Calculated properties

## Hf2Ga intermetallic (I4/mcm, tetragonal)
HSE12+SOC results
average DOS within approximately ±0.2 eV of the Fermi level: 0.656 states/eV per atom

## HfTiMnNi intermetallic (P4mm, tetragonal), fixed HfTiMnRh cell
DFT (PBEsol) results
average DOS within approximately ±0.2 eV of the Fermi level: 0.770 states/eV per atom
average Fermi velocity: 3.235 10⁵ m/s

## MoIrGe (molybdenum iridium germanide) (Imma, orthorhombic)
DFT (r2SCAN) results
average DOS within approximately ±0.2 eV of the Fermi level: 0.520 states/eV per atom
intraband plasma frequency ω_p (isotropic average): 4.323 eV
direction-averaged resistivity scaling figure of merit (ρ_0λ): 13.39 10⁻¹⁶ Ω m²

## Au2AgAl (Cmmm)
DFT (r2SCAN) results
average DOS within approximately ±0.2 eV of the Fermi level: 0.250 states/eV per atom
average Fermi velocity: 11.62 10⁵ m/s
intraband plasma frequency ω_p (isotropic average): 7.934 eV
direction-averaged resistivity scaling figure of merit (ρ_0λ): 9.947 10⁻¹⁶ Ω m²

## TiRuRhMg intermetallic (F-43m, cubic), fixed TiRuRhIn cell
hybrid DFT (HSE06) results
average DOS within approximately ±0.2 eV of the Fermi level: 0.472 states/eV per atom
average Fermi velocity: 6.494 10⁵ m/s

## La2AuAl7 intermetallic (P-4m2, tetragonal)
OFR2 results
average DOS within approximately ±0.2 eV of the Fermi level: 0.283 states/eV per atom

## YPd2Al intermetallic (P63/mmc, hexagonal), [11-20], [1-100] shear strain component = +3.38%
HSE03 results
average DOS within approximately ±0.2 eV of the Fermi level: 0.484 states/eV per atom
E(ε) − E(0): 1.340 meV atom⁻¹
τ_shear: 0.901 GPa

## CrRu2Ga (Fm-3m)
DFT (r2SCAN) results
average DOS within approximately ±0.2 eV of the Fermi level: 1.083 states/eV per atom
average Fermi velocity: 1.909 10⁵ m/s
spin polarisation of the electronic states near the Fermi level: 77.29 %
maximum local spin moment: 1.951 Bohr magnetons

## GaAlIn2NAs3 (Pmm2, orthorhombic)
DFT (PBEsol) results
average DOS within approximately ±0.2 eV of the Fermi level: 0.058 states/eV per atom

## orthorhombic platinum monosilicide (Pnma, orthorhombic), [010], [100] shear strain component = +2.25%
mTASK results
average DOS within approximately ±0.2 eV of the Fermi level: 0.211 states/eV per atom

## Ta6O (tantalum oxide) (C2/m, monoclinic), under an applied pressure of 20 GPa
DFT (r2SCAN) results
average DOS within approximately ±0.2 eV of the Fermi level: 0.461 states/eV per atom

## VPt (Pm-3m)
LDA+SOC results
average DOS within approximately ±0.2 eV of the Fermi level: 1.870 states/eV per atom
maximum local spin moment: 1.298 Bohr magnetons
magnitude of the largest atomic orbital magnetic moment: 0.070 Bohr magnetons

## Hf2RuRh intermetallic (Fm-3m, cubic), fixed Ti2RuRh cell
SG4 results
average DOS within approximately ±0.2 eV of the Fermi level: 0.610 states/eV per atom
average Fermi velocity: 4.845 10⁵ m/s

## Nb3Ru4Ag intermetallic (I4/mmm, tetragonal)
optB88-vdW results
average DOS within approximately ±0.2 eV of the Fermi level: 0.459 states/eV per atom

## Pt3Se4Te2 (P3m1)
r2SCAN+rVV10 results
average DOS within approximately ±0.2 eV of the Fermi level: 0.289 states/eV per atom

## SrPtGe3 (strontium platinum germanide) (I4mm, tetragonal), [001] axis strained uniaxially by +3.6%
DFT (r2SCAN) results
average DOS within approximately ±0.2 eV of the Fermi level: 0.305 states/eV per atom
E(ε) − E(0): 6.839 meV atom⁻¹
uniaxial stress (+ tensile, − compressive): 3.171 GPa

## TiAl3-type Pd3In (I4/mmm), -1% biaxial strain in the (110) plane
DFT (PBEsol) results
average DOS within approximately ±0.2 eV of the Fermi level: 0.418 states/eV per atom
average Fermi velocity: 6.271 10⁵ m/s
E(ε) − E(0): 2.081 meV atom⁻¹
average in-plane stress (tensile positive): -2.171 GPa

## TiNbO4 (titanium niobium oxide) (I-4m2, tetragonal), [001] axis strained uniaxially by +1%
DFT (PBEsol) results
average DOS within approximately ±0.2 eV of the Fermi level: 0.620 states/eV per atom
spin polarisation of the electronic states near the Fermi level: 58.79 %
maximum local spin moment: 0.353 Bohr magnetons
E(ε) − E(0): 0.256 meV atom⁻¹
uniaxial stress (+ tensile, − compressive): 0.757 GPa

## NbW3CN3 (P-6m2, hexagonal)
DFT (PBEsol) results
average DOS within approximately ±0.2 eV of the Fermi level: 0.345 states/eV per atom
Hill shear modulus: 241.4 GPa
Young's modulus (Voigt–Reuss–Hill average): 601.0 GPa
stiffness matrix element C11: 718.4 GPa
stiffness matrix element C12: 197.5 GPa
stiffness matrix element C13: 211.0 GPa

## YMgRh2Ge2 (P-3m1)
AM05 results
average DOS within approximately ±0.2 eV of the Fermi level: 0.433 states/eV per atom

## ZnV2Te4 (C2/m)
hybrid DFT (HSE06) results
average DOS within approximately ±0.2 eV of the Fermi level: 0.083 states/eV per atom
spin polarisation of the electronic states near the Fermi level: 57.80 %
maximum local spin moment: 2.260 Bohr magnetons

## Nb2VRh intermetallic (P4/mmm, tetragonal)
AM05 results
average DOS within approximately ±0.2 eV of the Fermi level: 0.889 states/eV per atom
average Fermi velocity: 2.983 10⁵ m/s

## Mg2Cd3Te5 (magnesium cadmium telluride) (R-3m, rhombohedral)
r2SCAN+SOC results
average DOS within approximately ±0.2 eV of the Fermi level: 0.283 states/eV per atom

## BaIrNiCu intermetallic (R3m, rhombohedral)
HISS results
average DOS within approximately ±0.2 eV of the Fermi level: 0.241 states/eV per atom
average Fermi velocity: 6.390 10⁵ m/s
Hill shear modulus: 31.43 GPa
Young's modulus (Voigt–Reuss–Hill average): 84.27 GPa
stiffness matrix element C11: 220.7 GPa
stiffness matrix element C12: 84.31 GPa

## Ca3Ag2Cu (Cmmm)
DFT (PBEsol) results
average DOS within approximately ±0.2 eV of the Fermi level: 0.740 states/eV per atom
Hill shear modulus: 19.46 GPa
Young's modulus (Voigt–Reuss–Hill average): 50.67 GPa
intraband plasma frequency ω_p (isotropic average): 5.985 eV
direction-averaged resistivity scaling figure of merit (ρ_0λ): 9.769 10⁻¹⁶ Ω m²
Poisson's ratio from the Hill-averaged bulk and shear moduli: 0.302

## Ta2CrTiMn2 (C2/m), on the lattice of Ta2CrMn2Co
DFT (PBEsol) results
average DOS within approximately ±0.2 eV of the Fermi level: 1.003 states/eV per atom

## LaGeAl (P-6m2)
DFT (LDA) results
average DOS within approximately ±0.2 eV of the Fermi level: 0.177 states/eV per atom
average Fermi velocity: 4.164 10⁵ m/s

## TiCoSi (titanium cobalt silicide) (P-62m, hexagonal), [11-20] axis strained uniaxially by +1.2%
DFT (r2SCAN) results
average DOS within approximately ±0.2 eV of the Fermi level: 0.673 states/eV per atom
E(ε) − E(0): 1.601 meV atom⁻¹
uniaxial stress (+ tensile, − compressive): 3.140 GPa

## WCuAl intermetallic (P3112, trigonal)
WC results
average DOS within approximately ±0.2 eV of the Fermi level: 0.617 states/eV per atom

## MoAlOCl4 (C2/m, monoclinic)
rVV10 results
average DOS within approximately ±0.2 eV of the Fermi level: 0.408 states/eV per atom
spin polarisation of the electronic states near the Fermi level: -17.96 %

## Cu3Ni intermetallic (P63/mmc, hexagonal)
MS-B86bl results
average DOS within approximately ±0.2 eV of the Fermi level: 0.486 states/eV per atom

## tungsten digermanide (I4/mmm, tetragonal)
DFT (r2SCAN) results
average DOS within approximately ±0.2 eV of the Fermi level: 0.210 states/eV per atom
average Fermi velocity: 4.631 10⁵ m/s
Hill shear modulus: 150.9 GPa
Young's modulus (Voigt–Reuss–Hill average): 358.4 GPa
stiffness matrix element C11: 349.1 GPa
stiffness matrix element C12: 122.2 GPa